Computed values

Formula	Space group	Method	Result
LaRhTe	F-43m	r2SCAN	Kurtz–Perry effective second-harmonic generation coefficient dKP 77.3 pm/V; max. d_SHG (all polarizations parallel) 106 pm/V; real part of the refractive index 3.855; Miller's ratio 0.029 pm/V
Ag2CuVTe4	P-42m	r2SCAN	Kurtz–Perry effective second-harmonic generation coefficient dKP 7.36 pm/V; max. d_SHG (all polarizations parallel) 10.1 pm/V; Miller's ratio 0.014 pm/V